DFT results

| compound | space group | system | theory | remark | result |
|---|---|---|---|---|---|
| CeO₂ | Fm3̄m | fluorite lattice, pulled along [100], free to deform laterally and in shear | r²SCAN | run without spin, though a magnetic state lies lower at the highest stress; past the first instability in r2SCAN | true stress σ at a tensile strain of 22.5% 56.4 GPa; true stress σ at a tensile strain of 25% 60.7 GPa; true stress σ at a tensile strain of 27.5% 64.4 GPa; true stress σ at a tensile strain of 30% 67.7 GPa; true stress σ at a tensile strain of 32.5% 70.5 GPa; true stress σ at a tensile strain of 35% 72.8 GPa |
| reaction Hf(MeCp)2* → Hf(cyclo[C(CH2)CHCHCHCH])(MeCp)* + H* on Si-terminated HfSi(210) (axes b < c < a) | - | - | harmonic transition-state theory on rev-vdW-DF2 | this method missed its lab check on barriers; the barrier may be too low, as DFT didn't follow the whole path | 200 °C forward rate constant, log10(k/s⁻¹) 3.1; 300 °C forward rate constant, log10(k/s⁻¹) 4.9; 400 °C forward rate constant, log10(k/s⁻¹) 6.1 |
| OCHCHCO adsorbed on the Rh(100) surface | - | - | optB88-vdW//rev-vdW-DF2 | the same calculation in rev-vdW-DF2 missed its lab check | adsorption energy E_ads (negative = bound) -2.85 eV; formation energy referenced to gas-phase H₂O, CH₄ and H₂ 2.99 eV |
| α-cristobalite SiO2(101) with 4.9 single silanols per nm² | - | band of the O-H stretch of OH bonded to Si (one mode per cell) at the reacting site before the step Hf-O-H* + HfCl4 → Hf-O-HfCl3* + HCl (earlier: HfCl4 binds at O-H and loses Cl as HCl, then H2O replaces the grafted group's Cl with OH, releasing HCl (three times)), 1.6 nm² cell | rev-vdW-DF2 | such values missed their lab check in r2SCAN+rVV10 | harmonic normal-mode frequency 3654 cm^-1 |
| Au substituting for W in amorphous Ru₄₆W₂₈N₂₆ | - | site average | RPBE on r²SCAN geometries | not checked against measurements; a learned potential made the glass; only 1 site gave a value; sites were chosen for an easy hop of the host's atom | binding energy to a neighboring W vacancy (positive = attractive) -0.74 eV; ΔQ relative to W self-diffusion (ΔEm − Eb, vacancy mechanism, Eb > 0 for attraction) 0.79 eV |
| a free-standing (110) film of 4 cation layers cut from α-PbO2-type (Pbcn) TiO2 | - | indexed on a 4.5 × 5.5 × 4.9 Å cell, with 3 H2O taken up on each face per 35 Å² cell | r²SCAN+rVV10 | not checked against measurements; some molecules are loosely bound and turn easily; sensitive to the arrangement of H | cation layer 1 effective coordination number (layers numbered from the higher-vacuum-level side) 5.6; cation layer 2 effective coordination number (layers numbered from the higher-vacuum-level side) 5.6; cation layer 3 effective coordination number (layers numbered from the higher-vacuum-level side) 5.6; cation layer 4 effective coordination number (layers numbered from the higher-vacuum-level side) 5.5 |
| bare amorphous HfO2 | - | O atom (bonded to H and C, and to Hf of the surface; donating an H bond to O) of intact adsorbed EtOH, coverage 0.84 per nm² | r²SCAN on r²SCAN+rVV10 geometries | one small patch, and a learned potential made the glass; at best metastable, as a reacted form is lower | Bader effective charge of oxygen in the ground state -1.26 e; Bader charge of O with the core hole (hole charge included) -0.74 e; ΔN_Bader of the adsorbate (core-hole state minus ground state, overestimates charge transfer) 0.24 |
| reaction Al(iPr-amd)Cl* → Al(iPr-amd)* + Cl* on Al/Cu-terminated θ-CuAl2(101) | - | iPr-amd: N,N'-diisopropylacetamidinate | r²SCAN+rVV10//rev-vdW-DF2 | this method puts whole depositions too far uphill | reaction energy at infinite separation of the adsorbed species 0.37 eV |
| amorphous oxide with a metal composition of In:Ga:Zn = 4:1:1 | - | In atom (bonded to 6 O at 2.06 to 2.48 Å), quenched structure 6, no defects | HSE06 on r²SCAN geometries | such values missed their lab check, which had only other elements; a learned potential made the glass; the sign means little, as η is near 1 | ¹¹⁵In quadrupolar coupling constant C_Q -220 MHz |
| otherwise bare GaN(112̄0) | - | reaction H2(g) + C2H5* → H* + C2H6(g) (exchange with a surface group; the molecule's H atom bonds to the surface group's C atom, and the rest of the molecule stays on the surface) at a surface Ga atom, H adsorbed on a neighbouring N atom, 1.14 nm² slab cell | RPBE//r²SCAN+rVV10 | not checked against measurements | reaction energy ΔE, separated reactants → separated products -0.14 eV; energy of reaction from isolated reactants to isolated products, at the best site identified -0.66 eV; reaction energy ΔE, separated reactants → adsorbed products (before desorption) 0.07 eV |
| elementary step SiCl₄* → SiCl₃* + Cl* on the Co/Si-terminated CoSi(100) surface precovered by 1.3 iPr-amd nm⁻² | - | 1.56 nm² cell, iPr-amd: N,N'-diisopropylacetamidinate | rev-vdW-DF2 | DFT didn't follow the whole path | Si-Cl bond length in the transition state (breaking bond) 2.13 Å; magnitude of the imaginary frequency at the transition state in the rigid-slab approximation 99 cm^-1; net adsorbate charge at the transition state from Bader analysis -0.34 e; zero-point energy correction to the forward activation energy -0.02 eV |
| B₂Hf | P6/mmm | W diffusion by exchange with a vacancy, substitutional on the Hf site, paired with V_Hf | PBEsol on r²SCAN geometries | the same calculation in r2SCAN missed its lab check; may not be converged with the cell's size; a lower path may be missing | extrinsic diffusion activation energy (fixed vacancy concentration) 6.65 eV |
| bare Cu(110) | - | reaction ZnEt2 → ZnEt* + Et* (dissociative adsorption), 1.08 nm² cell | r²SCAN+rVV10 | - | TS bond length of the Zn–C bond that is cleaved 2.52 Å; lower bound on ν_imag at the transition state 64 cm^-1 |
| rhombohedral perovskite AlLaO₃ | - | Pd at the La position | r²SCAN | the spin is unsure | N_unpaired (q = +1) 0.0; N_unpaired (q = 0) 1; N_unpaired (q = -1) 2; N_unpaired (q = -2) 1; N_unpaired (q = -3) 0.0; Pd local moment for q = 0 (PAW sphere) 0.60 Bohr magnetons |
| decomposition of AlH₃(N(CH₃)₃)* to AlH₃* + N(CH₃)₃* on Mo(110) with a preadsorbed O layer of 10.7 nm⁻² | - | slab cell with a surface area of 1.12 nm² | r²SCAN+rVV10//rev-vdW-DF2 | the same calculation in rev-vdW-DF2 missed its lab check on clean surfaces' barriers; the layer has a lower arrangement that the search missed; the layer rearranges into a higher form than its reference, and a lower one may exist; the clean surface was searched harder than the layer; only an estimate, as no saddle converged; further bonds break past the saddle | transition-state destabilisation relative to the clean surface, both energies referenced to the gas (positive = less stable) 0.87 eV |
| pristine (111) facet of Ir | - | ordered monolayer of the thiol C7H8S (R-SH → RS* + ½ H2, R = benzyl), 4.49 molecules per square nanometre, with 2 in the computational cell | rev-vdW-DF2 | - | ⟨N_bonds⟩ (molecule–surface) 3 per molecule; average length of the bonds between the molecule's sulfur and surface iridium 2.54 Å |
| amorphous InZnO_x (In/Zn = 2/1) | - | O atom (bonded to 4 In at 2.13 to 2.28 Å), quenched structure 5, no defects | r²SCAN | such values missed their lab check; a learned potential made the glass | ¹⁷O C_Q 2.39 MHz; EFG asymmetry parameter η 0.61 |
| alpha-CaF₂ | - | Sn at the Ca position adjacent to a missing Ca atom, in the lowest-energy configuration along its migration path | HSE06 | a rival form or path lies close; not checked against measurements | Ω_rel at q = 0 2.3 Å^3 |
| dissociation of an isolated BH₂(NiPr₂) molecule into BH(NiPr₂) and H⁻ upon capture of a free electron | - | - | PBE0-D3(BJ)//ωB97X-D3(BJ) | not checked against measurements | thermochemical threshold at 0 K 3.73 eV |
| zinc-blende AsGa | F4̄3m | N at the As position adjacent to Se at the As position, charge 0, spin 1/2, about Cs symmetry, nucleus: Ga with 1 N at 2.07 Å and 3 As at 2.49 to 2.50 Å, 3.29 Å from the atom with the most spin | HSE06 | this charge is never the stable one; the cell is far too small for this state; rough, as it's sensitive to the k-mesh; the isotropic part lacks core polarization | isotropic hyperfine parameter a(⁶⁹Ga) 157 MHz; ⁶⁹Ga anisotropic hyperfine parameter b (A∥ = a + 2b) 5.00 MHz |
| intermediate in the aqueous oxidation of the Si-Ge bond of SiH(GeH₃)₂-GeH₃ (a cluster model of SiGe) by ClO⁻ | - | 3 further explicit waters, etchant at 1 mol/L, multistep oxidation; at this point: adduct | B3LYP-D4/C-PCM | - | Si–Ge(leaving group) distance 2.413 Å; Si-O bond length (entering group) 1.972 Å; angle subtended at the central atom by the added group and the leaving group 84 ° |
| the gas-phase reaction Hf(CH3O)3Cp + SiH(OSiH3)3 → HfH(CH3O)3 + Si(OSiH3)3(cyclo[CHCHCHCHCH]) | - | second reactant: a molecular model of a hydride; surface modeled: silica | transition-state theory with Eckart tunneling on ωB97M-V//ωB97X-D3(BJ) | not checked against measurements; another of the model's groups binds in the highest saddle, which may lie too low | log10 of the reaction efficiency k/k_coll at 100 °C in the high-pressure limit -22.1; log10 of the reaction efficiency k/k_coll at 200 °C in the high-pressure limit -19.1; log10 of the reaction efficiency k/k_coll at 300 °C in the high-pressure limit -17.1; log10 of the reaction efficiency k/k_coll at 400 °C in the high-pressure limit -15.6 |
| amorphous In-Ga-Zn oxide (In:Ga:Zn = 5:1:6) | - | O atom (bonded to 4 Zn; 2.57 Å from the defect) at an O vacancy holding one H (charge -1; as H on metal; the missing O was bonded to 2 In and 2 Zn; nearest metals Zn at 2.0 Å, In at 2.0 Å, Zn at 2.2 Å, In at 2.4 Å and Zn at 3.1 Å) | HSE06 on r²SCAN geometries | such values missed their lab check; a learned potential made the glass; it may ionize in a larger cell; metals trap two of the electrons, and in HSE06 such forms are almost never as stable as charge +1 | ¹⁷O C_Q -2.32 MHz |
| diamond cubic Si | - | substitutional Pt adjacent to substitutional Se, spin-polarized, total moment 1 μB at charge state +1 and 2 μB at charge state 0 | DD-r²SCAN | the spin is unsure; from an extrapolated curve; such barriers missed their lab check, and real ones can be far lower | classical barrier for electron capture at charge state +1 (configuration-coordinate diagram) 0.29 eV; classical hole capture barrier at charge 0 from the configuration coordinate diagram 0.58 eV |
| extra Ir atom in amorphous sp²-bonded BN | - | charge state 0, averaged over cells | r²SCAN | the glass is a bond-switching model | Bader charge of Ir at the migration saddle point 0.09 e; M_tot (migration transition state) 1 Bohr magnetons; minimum Ir–neighbour separation at the saddle point of the migration path 2.05 Å; glass strain energy at the top of the migration barrier -0.93 eV |
| amorphous GaZnO_x (Ga/Zn = 1/5) | - | O atom (bonded to 4 Zn; 2.71 Å from the defect) at an O vacancy with one H 2.4 Å away (charge -1; as H on metal; the missing O was bonded to 4 Zn; the metals nearest to the vacant site are Zn at 1.6 Å, Zn at 1.6 Å, Zn at 1.8 Å, Zn at 2.3 Å and Zn at 3.2 Å) | LAK on r²SCAN geometries | such values missed their lab check; a learned potential made the glass; the structure isn't a minimum in HSE06; it may ionize in a larger cell; metals trap two of the electrons, and in HSE06 such forms are almost never as stable as charge +1 | ¹⁷O C_Q 3.21 MHz |
| h-BN | P63/mmc | Mg on B's site next to a vacancy of B, at the measured lattice, charge -2, atom: N with 1 B at 1.46 Å, 1 N at 1.52 Å and 1 Mg at 1.95 Å, 1.0 Å from the defect | HSE06 ΔSCF on r²SCAN geometries | such values missed their lab check | N 1s core-electron binding energy shift (ΔCEBE) relative to the pristine lattice -2.03 eV |
| (0001) LaF₃ | - | ligand transfer F* + NbCl5 → Cl* + NbFCl4, which hands Cl to a top La atom (originally bonded to 9 F), 1.33 nm² slab cell | ωB97M-V//r²SCAN+rVV10 | not checked against measurements | energy of the deepest minimum found relative to the separated reactants -2.43 eV; ΔE_rxn from the most strongly bound state found to the separated products 1.93 eV |
| bare CoSi2(111), ending in a Si-Co-Si trilayer | - | C atom (bonded to H and 2 C; one of 4 alike) of intact adsorbed HfCp(NMe2)3, coverage 0.91 per nm² | PBEsol ΔSCF on r²SCAN+rVV10 geometries | its lab check passed, but had no case like this; partly dissociated, with a bond stretched by over 18%; the hole is probably overscreened in this small cell; a charge-transfer final state, so the main line may lie higher | C 1s core-level binding energy (CLBE, Fermi-level reference, aligned to one measured peak) 284.09 eV |
| wurtzite AlN | P6₃mc | B at the Al position adjacent to a missing N atom, spin-polarized, total moment 0 μB at charge state +1 and 1 μB at charge state 0 | HISS | this method missed its lab check | (0/+1) level relative to the valence band maximum 5.22 eV; (0/+1) level's depth below the conduction band minimum 1.39 eV |
| MgO | Fm-3m | S on O's site, charge +1, spin 1/2, about D2h symmetry, nucleus: S with 6 Mg at 2.31 to 2.33 Å, part of the defect and with the most spin | HSE06 | the isotropic part lacks core polarization | ³³S Fermi contact hyperfine coupling 5.65 MHz; anisotropic ³³S hyperfine parameter b (A∥ = a + 2b) 55.5 MHz |
| amorphous InGaO_x (In/Ga = 1/5) | - | Ga atom (bonded to 4 O; to 5 O without the defect; 2.09 Å from the defect) at an O vacancy (charge 0; the missing O was bonded to 3 Ga; nearest metals Ga at 1.4 Å, Ga at 1.7 Å, Ga at 2.1 Å, Ga at 3.1 Å and Ga at 3.6 Å) | HSE06 on r²SCAN geometries | such values missed their lab check; a learned potential made the glass | NQCC C_Q for Ga-71 41.1 MHz |